Computed values

## hexafluorobutadiene adsorbed on TiN(111), with a full layer of O in the places of the next N, 1.08 intact molecules per nm²
r²SCAN+rVV10 results
remark: an idealized termination
net QTAIM charge of the adsorbate: 0.02 e
work function change upon adsorption: -0.14 eV

## atomic N on the Al-terminated θ-CuAl2(001) surface, adsorbate density 5.5 N nm⁻² (4/cell), lowest-energy position of the weakest-bound atom, remaining adsorbates on the surface
rev-vdW-DF2 results
maximum displacement of a substrate atom due to all N atoms in the supercell: 0.87 Å
E_strain of the host lattice (whole cell, due to all N atoms): 1.25 eV

## a-InGaZnO (In:Ga:Zn = 4:2:3), O atom (bonded to 3 In and 1 Ga; 2.50 Å from the defect) at an O vacancy holding two H (charge 0; as two H on metals; the missing O was bonded to 3 In; nearest metals In at 2.0 Å, In at 2.2 Å, In at 2.3 Å, Ga at 3.0 Å and Zn at 3.1 Å)
LAK on r²SCAN geometries results
remark: such values missed their lab check; a learned potential made the glass
¹⁷O quadrupolar coupling constant C_Q: -2.76 MHz

## thermal ALD of Rh on Rh(111) from [RhCl(CO)2]2, then chd, doses: 10 Pa for 2 s then 100 Pa for 10 s, with 5 s purges, chd: 1,3-cyclohexadiene
a mean-field microkinetic model on r²SCAN+rVV10//rev-vdW-DF2 (worse than guessing on published processes) results
remark: this model missed its lab check; the model has no sink for the precursor's carbon, so any that stays limits growth; the slab's lower magnetic state isn't used; the window has gaps
ALD window lower temperature limit, 50–400 °C scan: 150 °C

## hexagonal MgAu2Ga [No. 194]
RPBE + Boltzmann transport results
remark: the same calculation in r2SCAN missed its lab check
a-axis phonon-limited resistivity at 673 K: 20.0 μΩ cm
phonon-limited electrical resistivity along c at 673 K: 68.4 μΩ cm
ρph,avg at 673 K (average over directions): 26.2 μΩ cm

## orthorhombic (Pca2_1) Hf0.5Zr0.5O2(001) ferroelectric capacitor with Ti-terminated TiN(111) electrodes at zero bias, cation-ordered alloy, 8 cation planes thick, rocksalt TiN coherently strained to the film, sharp interfaces, no domain walls, P with respect to cubic fluorite, oxygen excess of 1/2 per outermost cation at the upper interface, P toward that interface
r²SCAN+rVV10 results
remark: not checked against measurements
electric field across the film thickness (negative when opposing the polarisation): -2.6 MV/cm

## amorphous In-Ga-Zn oxide (In:Ga:Zn = 10:1:1), O atom (neighbours Ga at 1.88 Å (which has 3 O), In at 2.10 Å (5 O), In at 2.14 Å (5 O); 2.59 Å from the defect) at an O vacancy holding one H (charge -1; as H on metal; the missing O was bonded to 3 In; nearest metals Ga at 1.6 Å, In at 2.1 Å, In at 2.1 Å, In at 2.2 Å and In at 3.9 Å)
LAK ΔSCF on r²SCAN geometries results
remark: not checked against measurements; a learned potential made the glass; it may ionize in a larger cell; metals trap two of the electrons, and in HSE06 such forms are almost never as stable as charge +1; without the cell's charged background, about 0.2 eV higher per unit of positive charge
EB(O 1s) − ⟨EB(O 1s, defect-free film)⟩: -0.42 eV

## amorphous phase of Si4O5N2, reaction Si-O + NH3 → Si-NH2 + H-O of one molecule with one Si-O bond, single site chosen for a low-energy TS and product: bond length 1.67 Å, Si under attack bound to 3 O and 1 N, departing O bound to 2 Si with a bond angle of 91°
PBE0-D3(BJ) on r²SCAN+rVV10 geometries results
remark: barely checked against measurements; a learned potential made the glass; probably about 0.2 eV too low, to judge by coupled cluster on molecules; the highest of 2 saddles
transition state energy ETS (referenced to the free gas and pristine glass): 0.29 eV

## reaction Ru(cymene)(chd)* → Ru(cyclo[C(C(CH3)2)CHCHC(CH3)CHCH])(chd)* + H* on Ru(0001) precovered with 10.1 H per nm², 1.59 nm² cell, chd: 1,3-cyclohexadiene, cymene: p-cymene
optB88-vdW//rev-vdW-DF2 results
remark: the same calculation in rev-vdW-DF2 missed its lab check on clean surfaces' barriers; the search may have missed a lower arrangement of the layer
forward barrier Ea,fwd, referenced to the adsorbed reactant: 0.42 eV
transition-state destabilization relative to the clean surface, both energies referenced to the gas (positive = less stable): 0.44 eV

## amorphous In-Zn oxide (In:Zn = 1:2), In atom (neighbours O at 2.07, 2.11, 2.12, 2.16 and 2.16 Å; nearest metal Zn at 2.99 Å; 2.58 Å from the defect) at interstitial H (charge +1; as a hydroxyl; nearest metals Zn at 2.5 Å, Zn at 2.6 Å, In at 2.6 Å, In at 2.6 Å and Zn at 2.8 Å)
r²SCAN ΔSCF results
remark: not checked against measurements; a learned potential made the glass; without the cell's charged background, about 0.2 eV higher per unit of positive charge
EB(In 3d) − ⟨EB(In 3d, defect-free film)⟩: 0.05 eV

## gas-phase reaction TaF4(NEt2) → TaF3(NEt2) + F
a collision-limit estimate on ωB97M-V//PBE0-D3(BJ) results
remark: not checked against measurements
log10 of the upper limit to the high-pressure-limit rate constant (s⁻¹) at 200 °C: -46.4
log10 of the upper limit to the high-pressure-limit rate constant (s⁻¹) at 300 °C: -35.2
log10 of the upper limit to the high-pressure-limit rate constant (s⁻¹) at 400 °C: -27.3

## one C atom filling a single Al vacancy 2.1 Å beneath the Al/Ni-terminated (110) facet of NiAl, C moves off-site on relaxation
r²SCAN+rVV10 on rescaled rev-vdW-DF2 geometries results
remark: the same calculation in rev-vdW-DF2 missed its lab check on pure metals; metastable, as a structure with a displaced host atom lies lower; reference state: metastable, as a structure with a displaced host atom lies lower
E_segr from a like site at 4.2 Å depth to this site (negative if exothermic): -0.73 eV

## α-cristobalite SiO2(101) with 4.9 NH2 per nm², band of the scissor of NH2 bonded to Si (3 modes per cell) at the reacting site before the step N-H* + Hf(NEtMe)4 → N-Hf(NEtMe)3* + HNEtMe, 1.6 nm² cell
PBEsol results
remark: not checked against measurements; one of several forms of this termination; rough, from few k-points
IR intensity per cell summed over both in-plane directions: 20 km/mol

## RP Ca3Hf2O7, (001) film at -2% biaxial strain, space group Cmc21
LDA results
remark: not checked against measurements
energy cost of straining the stress-free cell: 157.9 meV per formula unit
average in-plane stress (tensile positive): -6.4 GPa

## amorphous Al2O3 with 7.2 OH per nm², inhibitor layer of FC6H4NH2 (bound by FC6H4NH2 + OH* → C6H5NF* + H2O), 1.11 nm² cell
rev-vdW-DF2//r²SCAN+rVV10 results
remark: r2SCAN+rVV10 missed its lab check on layers' densities and losses; one patch of a glass that a learned potential made; the slab has a lower form
reaction energy per added molecule from 0 to 0.9 per nm²: 0.06 eV
reaction energy per added molecule from 0.9 to 1.8 per nm²: 0.04 eV
reaction energy per added molecule from 1.8 to 2.7 per nm²: 0.21 eV

## 3C-silicon carbide, Be replacing C, μi = μi(pure element) for every species
r²SCAN with HSE06 band edges results
remark: not checked against measurements
formation energy (EF = Eg/2): 5.62 eV
most stable charge state with the Fermi level at midgap: 1 e

## reaction Ir(MeCp)(cod)* → Ir(cod)* + (MeCp)* on Ir(111), cod: 1,5-cyclooctadiene
rev-vdW-DF2 results
remark: this method puts whole depositions too far uphill
reaction energy relative to isolated adsorbed species, without coadsorbate interactions: -2.84 eV

## the aqueous cleavage of the In-O bond of In(OH)2(H2O)-OIn(OH)2(H2O) (a cluster model of In2O3) by H3PO4, 3 further explicit waters, etchant at 1 mol/L, a path on which the metal first binds the new group
ωB97M-V/C-PCM//B3LYP-D4 results
remark: this method missed its lab check; the metal has fewer neighbors than in many solids, so may react far more easily than its film; the metal may hold too few waters; ωB97M-V's barriers on metals are below measured ones; forms with a further bridge, which can be much lower, were left out
Gibbs free energy barrier at 25 °C (largest rise from the reactants or any preceding minimum): 46.4 kJ/mol
log₁₀(k_TST/s⁻¹) per bond (25 °C, [etchant] = 1 M): 4.7

## tetragonal (P42/nmc) Hf0.5Zr0.5O2 with Y on 12.5% of the cation sites and compensating vacancies on 3.12% of the O sites, stress-free, one quasi-random Hf14Zr14Y4O62 cell
HSE06 results
remark: not checked against measurements; the tetragonal cell is distorted, and is tetragonal only on average
direction-averaged optical permittivity: 4.46

## gaseous MoOBr3
PBE0-D3(BJ) results
molecular dipole: 0.83 D
ε_HOMO: -7.02 eV
calculated ΔE_HOMO-LUMO: 2.80 eV
ZPE: 15.1 kJ/mol
S°(298 K): 403 J/(mol K)
harmonic ν̃ of the most intense IR band: 1072 cm^-1

## gallium arsenide [No. 216], ordered alloy formed by replacing 1 out of every 8 Ga atoms with Cd, F-43m Ga7CdAs8 cell, zero net charge, [111] tensile loading, transverse and shear stresses relaxed
r2SCAN results
minimum Ga–As distance at maximum stress among atoms that are neighbors in the unstrained crystal: 2.45 Å
max. Ga-As interatomic distance at max. stress (zero-strain neighbor list): 2.90 Å
minimum Cd–As distance at maximum stress among atoms that are neighbors in the unstrained crystal: 2.67 Å
max. Cd-As interatomic distance at max. stress (zero-strain neighbor list): 2.68 Å

## monoclinic zirconia [No. 14], C replacing O neighboring Ge replacing Zr, net charge -2, at the O lattice position having 4 Zr atoms 2.15 to 2.27 Å away
r2SCAN results
remark: such values missed their lab check, which had only other elements
initial-state ΔBE(Zr 3d) vs. defect-free crystal (single atom at r = 2.8 Å from defect center): -0.98 eV
initial-state Zr 3d core-level binding-energy shift relative to the perfect crystal (single atom 2.9 Å from the defect center, lower value of the 2 inequivalent sites at that distance): -1.00 eV
initial-state ΔEB(Zr 3d) w.r.t. perfect crystal (one atom at r = 2.9 Å from defect center, higher-valued of 2 site types at this r): -0.63 eV
initial-state Zr 3d core-level binding-energy shift relative to the perfect crystal (single atom 3.9 Å from the defect center, lower value of the 2 inequivalent sites at that distance): -0.57 eV
initial-state ΔEB(Zr 3d) w.r.t. perfect crystal (one atom at r = 3.9 Å from defect center, higher-valued of 2 site types at this r): -0.50 eV

## the gas-phase reaction Ir(iPr-amd)(CO)2 → Ir(iPr-amd)(CO) + CO, iPr-amd: N,N'-diisopropylacetamidinato
a collision-limit estimate on ωB97M(2)//PBE0-D3(BJ) results
remark: not checked against measurements
log10 of the upper limit to the high-pressure-limit rate constant (s⁻¹) at 200 °C: -13.1
log10 of the upper limit to the high-pressure-limit rate constant (s⁻¹) at 300 °C: -7.7
log10 of the upper limit to the high-pressure-limit rate constant (s⁻¹) at 400 °C: -3.9

## Ni(CH2CHCH2)2 + Si2H6 → NiH(CH2CHCH2) + CH2CHCH2SiH2SiH3 (gas-phase ligand exchange)
ωB97X-D3(BJ) results
length of the first reactant's nickel–carbon bond undergoing reaction: 1.97 Å
Mayer bond index for the Ni-C bond that reacts in the first reactant: 1.75
Hirshfeld charge of Ni in the first reactant: 0.10 e
reacting Si-H bond distance in reactant 2: 1.49 Å
Mayer bond order of the second reactant's reacting silicon–hydrogen bond: 0.95
net atomic charge of the reacting Si in reactant 2 by Hirshfeld partitioning: 0.2 e